[r2SCAN on HSE06 geometries] α-quartz SiO2 (P3_221), vanadium-for-silicon substitution, charge 0, spin 1/2, about C2 symmetry, nucleus: O with 2 Si at 1.61 to 1.62 Å, 3.55 Å from the atom with the most spin, mean of 2 alike (remark: in a test radical the isotropic part was over 25% off the all-electron value): isotropic ¹⁷O hyperfine coupling a = -1.08 MHz, axial ¹⁷O hyperfine coupling b (A∥ = a + 2b) = -0.27 MHz
[PBEsol on HSE06 geometries] monoclinic HfO2, nickel-for-hafnium substitution (Ni_Hf), charge +1, spin 1/2, about C1 symmetry, nucleus: O with 3 Hf at 2.04 to 2.17 Å, 2.79 Å from the atom with the most spin (remark: a lower, rearranged state exists; the ground state is unsure): isotropic ¹⁷O hyperfine coupling a = -4.83 MHz, axial ¹⁷O hyperfine coupling b (A∥ = a + 2b) = -9.54 MHz, quadrupole coupling eQVzz/h of ¹⁷O = 0.89 MHz, net spin on the atom (in its Voronoi cell) = 0.060 electrons
[HSE06] alpha-Al2O3 (R-3c), oxygen divacancy (v_O–v_O), charge -1, spin 1/2, about Ci symmetry, nucleus: O with 4 Al at 1.84 to 1.97 Å, 3.04 Å from the atom with the most spin, mean of 2 alike: isotropic ¹⁷O hyperfine coupling a = -20.2 MHz, axial ¹⁷O hyperfine coupling b (A∥ = a + 2b) = -1.72 MHz, quadrupole coupling eQVzz/h of ¹⁷O = 2.15 MHz, field-gradient asymmetry η = 0.66, net spin on the atom (in its Voronoi cell) = 0.014 electrons, net s spin on the atom (in its PAW sphere) = 0.002 electrons